Calculated properties

monoclinic HfO2 in P21/c, Tc on Hf's site, charge 0, spin 3/2, about C1 symmetry, nucleus: O with 1 Tc at 1.93 Å and 2 Hf at 2.06 to 2.16 Å, 1.93 Å from the atom with the most spin by r²SCAN on HSE06 geometries -> quadrupole coupling eQVzz/h of ¹⁷O -3.17 MHz, net spin on the atom (in its Voronoi cell) 0.124 electrons
beta-Ga2O3 in C2/m, V_O–Ti_Ga, on the Ga site with 6 O neighbours at a mean 2.00 Å and the O site with 4 Ga neighbours at a mean 2.01 Å, net spin 1 μB at charge +2 and 0 μB at charge +1, in a metastable form at charge +1 by DD-r²SCAN (remark: one charge is never the lowest (negative U); it has rearranged away from the named sites; the pair isn't bound at some charges) -> transition level above valence band (+2/+1) 3.63 eV, transition level below conduction band (+2/+1) 1.91 eV
Cu(C2H4) on the (001) face of Al/Cu-terminated η2-CuAl in the b < c < a setting by optB88-vdW//rev-vdW-DF2 (remark: the same calculation in rev-vdW-DF2 missed its lab check) -> formation energy (against Cu(s), CH4(g) and H2(g)) 1.64 eV
α-cristobalite SiO2(101) surface with 4.9 single silanol groups per nm², band of the O-H stretch of OH bonded to Si (one mode per cell) at the reacting site after the step Al-O-H* + HfCl4 → Al-O-HfCl3* + HCl (earlier: AlMe3 monomer binds at O-H and loses Me as CH4, then H2O replaces the grafted group's Me with OH, releasing CH4 (twice)), 1.6 nm² cell by GGA-PBEsol (remark: not checked against measurements; the product may have lower forms) -> infrared intensity (per cell, field normal to the surface) 3.4 km/mol
otherwise clean GaAs(110), reaction H* + H* → H2(g) (recombinative desorption) at two top atoms that face each other across a trough (Ga-H and As-H), 1.35 nm² cell by transition-state theory on ωB97M-V//r²SCAN+rVV10 (remark: r2SCAN+rVV10 missed its lab check on barriers) -> log10 of the rate constant of crossing the barrier in s⁻¹ (400 °C) 5.9, log10 of the rate constant of crossing the barrier in s⁻¹ (550 °C) 7.2, log10 of the rate constant of crossing the barrier in s⁻¹ (700 °C) 8.1
rhombohedral LaAlO3 in R-3c, Ca on La's site next to interstitial H, charge 0, C1 symmetry by r²SCAN -> bond length H-O (at the defect) 0.987 Å, distance H···O (to the nearest acceptor that the defect's H faces) 1.694 Å, net spin moment 0 μB
a-InGaZnO (In:Ga:Zn = 4:2:3), Ga atom (neighbours O at 1.82, 1.91 and 1.95 Å; H at 1.57 Å; nearest metal Zn at 2.97 Å; 1.57 Å from the defect) at an O vacancy with one H 2.7 Å away (charge -1; as H on metal; the missing O was bonded to 1 In, 1 Ga and 1 Zn; the metals nearest to the vacant site are Zn at 1.8 Å, In at 1.8 Å, In at 2.8 Å, In at 2.9 Å and Ga at 3.1 Å) by LAK on r²SCAN geometries (remark: such values missed their lab check; a learned potential made the glass; metals trap two of the electrons, and in HSE06 such forms are almost never as stable as charge +1) -> quadrupole coupling C_Q of ⁷¹Ga -24.6 MHz, field-gradient asymmetry η 0.81
HfZrO4 in P-1, Li_Zr center, an ordered alloy by r²SCAN (remark: this charge state isn't settled) -> Bader charge of the Li atom (defect charge +1) 0.90 e, Bader charge of the Li atom (defect charge -1) 0.91 e, Bader charge of the Li atom (defect charge -3) 0.91 e
clean TiN(100) surface, surface Ti atom (bonded to 5 N, and to C of the adsorbate; 0.1 Å above the adsorbate-free surface's top heavy atom) beside the adsorbed product of the step ZnEt2 → ZnEt* + Et*, coverage 0.86 per nm² by PBEsol ΔSCF on r²SCAN+rVV10 geometries (remark: its lab check passed, but had no case like this; its calibration, in a metal, may not carry over; the product may have lower forms) -> core-level Ti 2p3/2 binding energy (from the Fermi level, calibrated to one measured line) 454.98 eV
additional potassium atom in the amorphous SnO2 matrix, charge +1, mean over cells by PBEsol on r²SCAN geometries (remark: not checked against measurements; a learned potential made the glass) -> barrier to migrate 10 Å from its lowest site 3.50 eV
RhAl in Pm-3m, La_Al center, rich limits set by the pure elements or spontaneous vacancies, ignoring other compounds by r²SCAN (remark: not checked against measurements) -> solution energy (Rh-rich, La from bulk La) 1.71 eV, solution energy (Al-rich, La from bulk La) 3.49 eV
a-InZnO (In:Zn = 5:1), In atom (bonded to 5 O; 3.09 Å from the defect) at interstitial H (charge +1; as a hydroxyl; nearest metals Zn at 2.5 Å, Zn at 2.5 Å, In at 2.7 Å, In at 2.7 Å and In at 2.8 Å) by LAK on r²SCAN geometries (remark: such values missed their lab check, which had only other elements; a learned potential made the glass) -> quadrupole coupling C_Q of ¹¹⁵In -243 MHz
CH3OH(a) → CH3(a) + OH(a) on Ir(111) precovered with 7.8 × 10¹⁴ CO/cm², 1.03 nm² cell by harmonic transition-state theory on optB88-vdW//rev-vdW-DF2 (remark: the same calculation in rev-vdW-DF2 missed its lab check on clean surfaces' barriers; the layer rearranges into a higher form than its reference, and a lower one may exist; a lower path, on which other bonds change too, may exist) -> log10 of the forward rate constant in s⁻¹ (200 °C) -9.5, log10 of the forward rate constant in s⁻¹ (300 °C) -5.6, log10 of the forward rate constant in s⁻¹ (400 °C) -2.8, log10 of the backward rate constant in s⁻¹ (300 °C, per site at unit coverages) -3.2, log10 of the reaction probability per collision from the gas (300 °C, if the layer doesn't block it) -18.9
MgZnO2 (Pmc21) with Sb on 3.12% of the Zn sites (6.6×10²⁰ cm⁻³), ordered alloy, periodic array of neutral dopants, at the undoped r2SCAN lattice, site symmetry m, no spin-orbit coupling by r²SCAN (remark: not checked against measurements; another form is close in energy, and other methods may prefer it) -> shift on doping of the lowest level into which the valence band edge splits -0.079 eV, spectral weight of the lowest level into which the valence band edge splits 33 %, shift on doping of the second-lowest level into which the valence band edge splits 0.029 eV, spectral weight of the second-lowest level into which the valence band edge splits 58 %
a-InGaZnO (In:Ga:Zn = 4:1:1), O atom (bonded to 3 In; 3.13 Å from the defect) at interstitial H (charge -1; as H on metal; nearest metals Ga at 1.6 Å, In at 2.8 Å, In at 3.1 Å, In at 3.3 Å and Ga at 3.3 Å) by r²SCAN (remark: such values missed their lab check; a learned potential made the glass; usually not the lowest form at this charge; the sign means little, as η is near 1) -> quadrupole coupling C_Q of ¹⁷O 5.26 MHz, field-gradient asymmetry η 0.90
a-InGaZnO (In:Ga:Zn = 10:1:1), O atom (bonded to 4 In; 2.47 Å from the defect) at an O vacancy (charge +2; the missing O was bonded to 4 In; nearest metals In at 2.1 Å, In at 2.2 Å, In at 2.5 Å, In at 2.7 Å and In at 3.0 Å) by LAK on r²SCAN geometries (remark: such values missed their lab check; a learned potential made the glass; includes a lasting rearrangement of the glass) -> quadrupole coupling C_Q of ¹⁷O -1.24 MHz
near-interface V_O–H defect in the o-Hf0.5Zr0.5O2(100)/a-SiO2 stack, 5.7 Å into the amorphous SiO2 from interface 1 by HSE (remark: one site in one model; includes a wider rearrangement of the stack; not checked against measurements) -> binding energy (positive if bound) relative to interstitial H 2.8 Å into the amorphous SiO2 (Fermi level at mid-gap of orthorhombic Hf0.5Zr0.5O2) -0.07 eV
ZrN in Fm-3m, Nb on Zr's site by PBEsol on r²SCAN geometries (remark: not checked against measurements) -> solution energy (against bulk Nb and bulk Zr) 1.52 eV
a-GaZnO (Ga:Zn = 1:2), Ga atom (bonded to 4 O; 3.39 Å from the defect) at an O vacancy (charge 0; the missing O was bonded to 1 Ga and 3 Zn; nearest metals Ga at 1.4 Å, Zn at 2.0 Å, Zn at 2.4 Å, Zn at 2.5 Å and Ga at 3.4 Å) by HSE06 on r²SCAN geometries (remark: such values missed their lab check; a learned potential made the glass; includes a lasting rearrangement of the glass) -> quadrupole coupling C_Q of ⁷¹Ga 8.2 MHz
TiSi2 in Cmcm, vacancy-assisted Zn migration, on Si's site, paired with a vacancy of Si, axes a < c < b by optB86b-vdW on r²SCAN geometries (remark: not checked against measurements) -> solute-vacancy binding energy (positive if they attract) -0.12 eV
CuAu-ordered GaAlAs2 in P-4m2, Rh_Al center, an ordered alloy by DD-RSH-CAM -> distance from the Rh atom to its nearest neighbour, As (charge -1) 2.44 Å, displacement of the Rh atom from the lattice site (charge -1) 0.02 Å, distance from the Rh atom to its nearest neighbour, As (charge -2) 2.42 Å, displacement of the Rh atom from the lattice site (charge -2) 0.20 Å
single Cl adatom on bare CoSi2(111), ending in a Si-Co-Si trilayer by transition-state theory on r²SCAN+rVV10 (remark: this method missed its lab check on barriers) -> rate per path of hopping in the easiest direction (25 °C) 5.3e+07 s⁻¹, rate per path of hopping in the easiest direction (100 °C) 5.4e+08 s⁻¹, rate per path of hopping in the easiest direction (250 °C) 7.7e+09 s⁻¹, rate per path of hopping in the easiest direction (400 °C) 3.4e+10 s⁻¹
reaction CO* → C* + O* on Al/Co-terminated CoAl(110) precovered with 6.6 AlCl per nm², 0.91 nm² cell by harmonic transition-state theory on RPBE//rev-vdW-DF2 (remark: any barrier to entering the layer is left out) -> log10 of the reaction probability per collision from the gas (300 °C, if the layer doesn't block it) -12.3
alpha-Al2O3, Zn_Al–Ga_Al, charge +1, spin 1, about C1 symmetry, nucleus: O with 3 Al at 1.89 to 1.96 Å and 1 Zn at 2.07 Å, 2.63 Å from the atom with the most spin by HSE (remark: HSE06, which gave the structure, may spread the hole too far) -> net p spin on the atom (in its PAW sphere) 0.258 electrons
a-InGaO (In:Ga = 2:1), In atom (bonded to 5 O; to 6 O without the defect; 3.93 Å from the defect) at an O vacancy holding two H (charge 0; as two H on metals; the missing O was bonded to 2 In and 2 Ga; nearest metals In at 1.9 Å, Ga at 2.1 Å, In at 2.1 Å, Ga at 2.9 Å and Ga at 3.4 Å) by HSE06 on r²SCAN geometries (remark: such values missed their lab check, which had only other elements; a learned potential made the glass; includes a lasting rearrangement of the glass) -> quadrupole coupling C_Q of ¹¹⁵In 257 MHz
gaseous WO2Me2, name: dimethyldioxotungsten by binary-encounter-Bethe (BEB) theory on G0W0 levels//ωB97X-D3(BJ) (remark: not checked against measurements) -> total electron-impact ionization cross section at 12 eV 0.141 Å², total electron-impact ionization cross section at 15 eV 1.35 Å², total electron-impact ionization cross section at 20 eV 4.58 Å², total electron-impact ionization cross section at 30 eV 9.07 Å², total electron-impact ionization cross section at 50 eV 12.9 Å², total electron-impact ionization cross section at 70 eV 13.9 Å²
borosilicate glass (Si30B8O72 model, Si:B = 15:4), reaction Si-O + HCl → Si-Cl + H-O of one molecule with one Si-O bond, lowest found in a search over such bonds by PBE0-D3(BJ) on r²SCAN+rVV10 geometries (remark: barely checked against measurements; the glass is a bond-switching model; probably about 0.2 eV too low, to judge by coupled cluster on molecules) -> transition-state energy (relative to the free gas and the empty glass) 0.78 eV
WSi2 in I4/mmm, S_i center, most stable site, S next to 6 Si and 2 W, S taken from H2S with release of H2 by RPBE on rescaled r²SCAN geometries (remark: not checked against measurements) -> solution energy (without zero-point energy) 6.94 eV, solution energy (with zero-point energy from r2SCAN) 6.90 eV
non-crystalline WO3, one Ar atom, at one cell's lowest site, centred 3.2 Å from the nearest atom of the undisturbed glass, closest contact Ar to O 3.26 Å by PBE0-D3(BJ) on r²SCAN+rVV10 geometries (remark: not checked against measurements; a learned potential made the glass; bonds of the glass change; its cells are open ones, with large voids; counted from a lower form of the glass) -> solution energy (from the free gas, negative if bound) -0.24 eV
monoclinic ZrO2 in P21/c, Fe_Zr center, net spin 6 μB at charge +2 and 5 μB at charge +1 by r²SCAN (remark: the spin is unsure; one charge would lose its carrier to a band; such energies were too low in their lab check) -> vertical emission energy if radiative (electron capture at charge +2) 3.53 eV
amorphous In-Ga-Zn oxide (In:Ga:Zn = 1:1:4), O atom (bonded to 1 Ga and 3 Zn; 3.65 Å from the defect) at interstitial H (charge +1; as a hydroxyl; nearest metals Zn at 2.3 Å, Ga at 2.4 Å, Zn at 2.5 Å, Ga at 2.6 Å and Zn at 3.1 Å) by r²SCAN (remark: such values missed their lab check; a learned potential made the glass; includes a lasting rearrangement of the glass) -> quadrupole coupling C_Q of ¹⁷O -2.13 MHz, field-gradient asymmetry η 0.62
short-circuited Hf(0001)/wurtzite Zn0.67Mg0.33O(0001)/Hf(0001) capacitor, 8 cation planes thick, ordered alloy with zigzag chains of the rarer cation, hcp Hf strained to fit the film, single domain by PBEsol on r²SCAN+rVV10 geometries (remark: the same calculation in r2SCAN+rVV10 missed its lab check; an interface reacted; a band edge is near the Fermi level in r2SCAN+rVV10, so carriers may spill into the film; includes any change in the interface's bonding) -> change in the electron barrier on polarization switching (pointing away from the electrode minus toward it) -0.11 eV